First-principles data

Within DFT (r2SCAN), La2CuPtO6 (P21/c) is found to have an energy of formation of -2.3 eV/atom.

Within DFT (r2SCAN), Au4 Pd4 Pt1 (I4/mmm, #139) is found to have an energy of formation of -0.1 eV/atom.

Nb2MoRu (Fm-3m) was studied in DFT (r2SCAN), where its energy of formation equals -0.3 eV/atom.

Ca4AlSi3 (Pmm2) was studied in DFT (r2SCAN), where its energy of formation equals -0.5 eV/atom.

TiNb2Mo3 (Cmmm) was studied in DFT (r2SCAN), where its energy of formation equals -0.1 eV/atom.

Ge1 Ni2 Y5 (I4/mcm, #140) was studied in DFT (r2SCAN), where its energy of formation equals -0.5 eV/atom.

Within r²SCAN+rVV10, Br12 Cs4 Ge3 Sn1 (Im-3m, #229) is found to have an energy of formation of -1.3 eV/atom.

Within DFT (r2SCAN), Fe1 Ni4 Pt1 (C2/m, #12) is found to have an energy of formation of -0.1 eV/atom.

Pu(HPO3)2 (P-3m1) was studied in r²SCAN+rVV10, where its energy of formation equals -2.2 eV/atom.

Within r²SCAN+rVV10, Cs2NdTbS4 (P-3m1) is found to have an energy of formation of -2.2 eV/atom.

MoSeBr (F-43m) was studied in DFT (r2SCAN), where its energy of formation equals -0.8 eV/atom.

C12H36AlCl3O6S6 (R-3) was studied in r²SCAN+rVV10, where its energy of formation equals -0.4 eV/atom.

F6 K2 Mg1 Mn1 (Fm-3m, #225) was studied in r²SCAN+U, where its energy of formation equals -3.3 eV/atom.

Within r²SCAN+U, B2 Mn1 O5 Sr1 (Pbca, #61) is found to have an energy of formation of -2.8 eV/atom.

Br6 Pb1 Se1 (R-3, #148) was studied in r²SCAN+rVV10, where its energy of formation equals -0.4 eV/atom.

Within DFT (r2SCAN), Ce1 Cu2 Si2 Y1 (P-3m1, #164) is found to have an energy of formation of -0.7 eV/atom.